| Crystal | Space group | System | Functional | Remark | Result |
|---|---|---|---|---|---|
| tetragonal Hf1 Rh4 Si1 Zn2 | P4/mmm | - | optPBE-vdW | - | density of states N(E) averaged over approximately E$_{F}$ ± 0.4 eV 0.249 states/eV per atom |
| orthorhombic Cl1 Cs2 O1 Rb1 | Cmcm | P$_\text{O}$ center, 1 out of 6 | r²SCAN+D4 | - | net μ$_{spin}$ per cell 1 μ_B; maximum spin magnetic moment on a single atom 0.734 μ_B |
| Zr2CoNiSb2 | I-42d | (110) surface, 4.3 Å film | PBEsol+DMFT | - | highest long-lived on-site d-electron moment in the paramagnetic (PM) phase 0.069 μ_B; maximum short-time (τ = 0) d-shell moment 1.400 μ_B; QP mass enhancement 1.039 |
| cubic ordered Ba$_{0.5}$Ca$_{0.5}$Au | Fm-3m | (110) surface plane, d$_{slab}$ = 5.3 Å | LDA | - | surface formation energy 0.7 J/m2 |
| hexagonal N5 V2 W3 | P-6m2 | neutral Va$_\text{V}$ center, 40-atom supercell, elemental reference states | PET-OMAD-S (machine-learned potential) | - | energy of formation 2.7 eV |
| rhombohedral Au1 Bi2 Cs3 Rb2 | R-3m | - | LDA | - | formation energy per atom -0.5 eV/atom |
| triclinic Ca1 N6 Sc2 Zr3 | P-1 | Bi$_\text{Zr}$ center (site 2 of 2), 1 out of 9 | vdW-DF2 | - | density of states N(E) averaged over approximately E$_{F}$ ± 0.4 eV 0.201 states/eV per atom |
| trigonal Mg1 S5 Se1 Zn5 | P3m1 | Te$_\text{Se}$ center, 1 out of 4 | HSE06 | - | computed largest eigenvalue gap in the neighborhood of the Fermi level 2.307 eV; computed E$_{gap}$ (HOMO-LUMO) 2.307 eV |
| monoclinic Fe4 Ge5 La4 Si3 | Cm | - | PBEsol | - | computed electronic band gap 0.0 eV |
| Yb2Ni4AsP3 | Amm2 | - | GAM | - | formation energy per atom -0.6 eV/atom |
| Heusler TaCo$_{2}$Al | - | Sb$_\text{Co}$ center, 1 out of 16 | PBEsol | - | substitution energy 3.7 eV |
| monoclinic Ag1 Cu3 | C2/m | Pd$_\text{Cu}$ center (next to 4 Ag and 8 Cu), Pd doping level: 8.33% | r²SCAN | - | density of states N(E) averaged over approximately E$_{F}$ ± 0.4 eV 0.279 states/eV per atom |
| hexagonal Pt1 Ru5 | P-6m2 | - | LDA | - | computed electronic band gap 0.0 eV |
| monoclinic Ga4 Y3 Zn2 | C2/m | Ta$_\text{Y}$ center (site 2 of 2), 1 out of 9 | r²SCAN+SOC | - | density of states N(E) averaged over approximately E$_{F}$ ± 0.4 eV 0.422 states/eV per atom |
| monoclinic Ag2 Hg1 Se2 Si1 Te2 | C2 | Au$_\text{Hg}$ center, 1 out of 4 | HSE06 | - | computed largest eigenvalue gap in the neighborhood of the Fermi level 0.725 eV; computed E$_{gap}$ (HOMO-LUMO) 0.000 eV |
| trigonal Pt3 S2 Se6 Zr1 | P3m1 | neutral Li$_\text{i}$ center, 36-atom supercell | GFN1-xTB (tight binding) | - | density of states N(E) averaged over approximately E$_{F}$ ± 0.4 eV 0.569 states/eV per atom |
| tetragonal Ir1 La2 O2 P2 Rh1 | P-4m2 | - | HSE12s | - | density of states N(E) averaged over approximately E$_{F}$ ± 0.4 eV 0.378 states/eV per atom |
| tetragonal Co4 Sc3 Ta1 | P4/mmm | neutral Sc$_\text{Ta}$ center, 32-atom supercell | PBEsol+DMFT | - | highest long-lived on-site d-electron moment in the paramagnetic (PM) phase 0.394 μ_B; maximum short-time (τ = 0) d-shell moment 1.474 μ_B |
| tetragonal Ge3 Ti4 V1 | I4/mcm | (101) surface plane, d$_{slab}$ = 11.1 Å | HSE06 | - | workfunction 3.8 eV |
| triclinic Al2 As1 Ga2 N3 | P1 | neutral Al$_\text{As}$ center (next to 1 Al and 3 Ga), 32-atom supercell, elemental reference states | r²SCAN+SOC | doubtful: it includes the strain energy of another functional's geometry | energy of formation 2.8 eV |
| β-SeO2 | Pmc21 | Ti substituting for Se (site 2 of 2), 1 in 8 | r²SCAN+rVV10 | - | substitution energy -6.0 eV |
| hexagonal Ga2 Pt3 Sr1 | P6/mmm | - | r²SCAN+SOC | - | density of states N(E) averaged over approximately E$_{F}$ ± 0.4 eV 0.286 states/eV per atom |
| MgSO4 | I41/amd | (110) surface, 11.6 Å film | HSE06 | - | computed E$_{g}$^dir 7.175 eV |
| tetragonal Al3 Co2 Cu1 | P4/mmm | (101) surface plane, d$_{slab}$ = 8.1 Å | HSE12s | doubtful: the cells may be in different spin or electronic states, so their differences needn't come from the stated change | total magnetic moment per atom 0.5 μB/atom |